Computed values

r²SCAN+rVV10 predicts that As1 Fe1 Nb1 Ni1 (Pnma) has a formation energy of -0.37 eV atom⁻¹.